Computed values

| formula | symmetry | theory | shear modulus [GPa] | Young's modulus [GPa] |
|---|---|---|---|---|
| Fe(OH)F | R3m, no. 160 | r2SCAN+rVV10 | 16 | 45 |
| AgCd2InS4 | Cm | r2SCAN+rVV10 | 14 | 40 |
| ilmenite NaSbO₃ | R3̄, no. 148 | DFT (r2SCAN) | 42.8 | 110 |
| Y₄ZrRh₂N | C2/c, no. 15 | DFT-PBEsol | 35 | 93 |
| Tl₂Hg₂ZnS₄ | C2/c, no. 15 | r2SCAN+rVV10 | 16.1 | 40.8 |
| Th(TeO₃)₂ | P2₁/c, no. 14 | r2SCAN+rVV10 | 33 | 81 |
| RhGe | Pnma, no. 62 | DFT (r2SCAN) | 64 | 170 |
| Zn₂HfSnN₄ | Pc, no. 7 | DFT-PBEsol | 55 | 148 |
| CaGaTiN₃ | Cc, no. 9 | DFT (r2SCAN) | 58 | 154 |
| Mn₂Ga₃AlO₈ | R3̄m, no. 166 | r2SCAN+U | 73 | 194 |
| cubic perovskite KBiO3 | Pm-3m | DFT (r2SCAN) | 80 | 192 |
| VTc₆C | R3̄, no. 148 | DFT (r2SCAN) | 95 | 257 |
| La₄O₃N | Pm3̄m, no. 221 | DFT (r2SCAN) | 68 | 175 |
| LiGa₂Al | P4/mmm, no. 123 | DFT (r2SCAN) | 37 | 92 |
| Ba₂AsF | R3̄m, no. 166 | DFT (r2SCAN) | 13 | 34 |
| Be3MoN4 | Pmn21 | DFT (r2SCAN) | 113 | 283 |
| MnSnGeO₆ | P3̄1c, no. 163 | r2SCAN+U | 126 | 319 |
| TiMoN₂ | Pmmn, no. 59 | DFT-PBEsol | 215 | 532 |
| Ca₂FeMo₃O₁₂ | I4₁/a, no. 88 | r2SCAN+U | 29 | 80 |
| V₃B₈ | C2/m, no. 12 | DFT-PBEsol | 248 | 576 |
| ZnSc₂S₄ thiospinel | - | DFT (r2SCAN) | 37 | 97 |
| BaMg₂Si₂O₇ | C2/c, no. 15 | DFT (r2SCAN) | 43 | 106 |
| RaAu | Pnma | DFT (r2SCAN) | 14 | 36 |
| LiNb₃O₈ | P2₁/c, no. 14 | DFT (r2SCAN) | 61 | 154 |
| LaO(O₂) | Pmmn, no. 59 | r2SCAN+rVV10 | 36 | 98 |
| YMnGa | P6̄2m, no. 189 | DFT (r2SCAN) | 53 | 127 |
| AcCrO₃ | Pm3̄m, no. 221 | DFT (r2SCAN) | 120 | 299 |
| K2CoPt2S4 | C2/m | DFT (r2SCAN) | 10 | 27 |
| NaLi₇Mg₄Cd₄Bi₈ | Cm, no. 8 | r2SCAN+rVV10 | 21 | 53 |
| MgIn₃AsSe₄ | R3m, no. 160 | r2SCAN+rVV10 | 14 | 37 |
| BaZrTe3 | Pnma | r2SCAN+rVV10 | 24 | 61 |
| Ti₃Ta₇ | P2/m, no. 10 | DFT-PBEsol | 47 | 130 |